Calculated properties

* m-Hf₀.₅Zr₀.₅O₂ (1̄11) slab in vacuum (P21/c, 6 cation layers), Hf and Zr in alternate planes, with 2 H2O taken up on each face, doped with 2 La for Hf and 1 O vacancy per 44 Å² cell, dopants in the middle layers: LDA on r2SCAN+rVV10 geometries (remark: not checked against measurements; sensitive to the arrangement of H; its sign can depend on which middle layer the dopants took) change on doping in the vacuum-level step (face with the higher vacuum level before doping minus face with the lower vacuum level before doping) -0.29 eV
* interstitial O near SiO₂ on Si-strained Si₀.₅Ge₀.₅(001), 1.0 Å into the Si0.5Ge0.5 from interface 2, bonded to 2 Si at charge 0: r2SCAN (remark: one site in one model; shallow levels aren't counted) stable charge across the gap of Si0.5Ge0.5 0.00 e